With r²SCAN, we obtain for the (0001) surface plane of hexagonal HfNiAl (P$\bar{6}$2m) (top layer Hf$_{3}$Ni, then Ni$_{2}$Al$_{3}$) a work function φ of 3.8 eV.
With r²SCAN, we obtain for the (100) surface plane of tetragonal Ba$_{2}$Cr$_{3}$As$_{2}$O$_{2}$ (I4/mmm) (top layer Ba$_{2}$Cr$_{3}$As$_{2}$O$_{2}$, then Ba$_{2}$Cr$_{3}$As$_{2}$O$_{2}$) a work function φ of 3.2 eV.
With r²SCAN, we obtain for the (100) surface plane of cubic Sc$_{3}$InO (Pm$\bar{3}$m) (top layer Sc$_{2}$O, then ScIn) a work function φ of 3.1 eV.
With r²SCAN, we obtain for the (10-10) surface of Y3Rh2AgIn3 (P-62m) (ending in In over Rh) a work function φ of 4.0 eV.
With r²SCAN, we obtain for the (110) surface plane of tetragonal Ti$_{4}$TaN$_{4}$ (I4/m) (top layer TiN, then TiN and Ta) a work function φ of 2.9 eV.
With r²SCAN, we obtain for the (110) surface plane of monoclinic MnV$_{5}$O$_{12}$ (C2) (top layer a half-occupied layer of O, then VO (out of VO$_{2}$) and O) a work function φ of 5.9 eV.
With r²SCAN, we obtain for the (100) surface plane of cubic Y$_{4}$RhAl (F$\bar{4}$3m) (top layer 4 Y, then Y) a work function φ of 2.9 eV.
Calculations on the (100) surface of Nd3S4 (I-43d) (ending in 2 S over 2 Nd) with r²SCAN yield a work function φ of 3.0 eV.
With r²SCAN, we obtain for the (001) surface plane of tetragonal HoIr$_{2}$Si$_{2}$ (P4/nmm) (top layer Si, then 2 Ir) a work function φ of 5.1 eV.
Calculations on the (110) surface plane of monoclinic Zr$_{2}$Ni$_{7}$ (C2/m) (top layer Ni, then 2 Ni) with r²SCAN yield a work function φ of 4.8 eV.
Calculations on the (103) surface of BaFeNiAs2 (I-4m2) (ending in Fe over As) with r²SCAN yield a work function φ of 3.6 eV.
With r²SCAN, we obtain for the (110) surface plane of tetragonal Ca$_{5}$Au$_{3}$ (I4/mcm) (top layer Ca$_{4}$Au$_{2}$, then Au) a work function φ of 3.0 eV.
With r²SCAN, we obtain for the (001) surface of NdNi2Sn2 (P4/nmm) (ending in Ni over 2 Sn) a work function φ of 4.4 eV.
Calculations on the (100) surface plane of cubic Pd$_{3}$Ga$_{7}$ (Im$\bar{3}$m) (top layer Pd$_{4}$Ga$_{4}$, then PdGa$_{4}$) with r²SCAN yield a work function φ of 4.4 eV.
With r²SCAN, we obtain for the (001) surface plane of monoclinic TaMo$_{5}$ (C2/m) (top layer Mo, then Ta) a work function φ of 3.9 eV.
Calculations on the (111) surface plane of orthorhombic SrIr$_{2}$B$_{2}$ (Fddd) (top layer Sr, then B) with r²SCAN yield a work function φ of 2.8 eV.
Calculations on the (110) surface plane of monoclinic CuSi$_{2}$P$_{3}$ (Cc) (top layer P, then Si and P) with r²SCAN yield a work function φ of 5.5 eV.
With r²SCAN+rVV10, we obtain for the (101) surface plane of tetragonal La$_{2}$Bi (I4/mmm) (top layer La, then La and La) a work function φ of 3.0 eV.
Calculations on the (101) surface plane of tetragonal Fe$_{2}$As (P4/nmm) (top layer Fe, then Fe and As) with r²SCAN yield a work function φ of 4.6 eV.
Calculations on the (101) surface plane of tetragonal Ti$_{2}$Rh (I4/mmm) (top layer Ti, then Rh) with r²SCAN yield a work function φ of 3.3 eV.
Calculations on the (110) surface plane of cubic Ir$_{3}$Sn$_{7}$ (Im$\bar{3}$m) (top layer Sn, then Ir) with r²SCAN yield a work function φ of 4.5 eV.
With r²SCAN, we obtain for the (100) surface plane of cubic TaPtAl (F$\bar{4}$3m) (top layer TaAl, then Pt) a work function φ of 4.2 eV.
Calculations on the (100) surface of Rh2P (Fm-3m) (ending in half a plane of P over 2 Rh) with r²SCAN yield a work function φ of 4.9 eV.